DFT results

* gas-phase abstraction Co(EtCp)2 + H → Co(cyclo[C(CHCH3)CHCHCHCH])(EtCp) + H2: ωB97X-D3(BJ) Hirshfeld stockholder charge on the first product's cobalt atom 0.22 e, interatomic distance for the second product's new H-H bond 0.76 angstrom, second-product Mayer bond order for the new H-H bond 1.00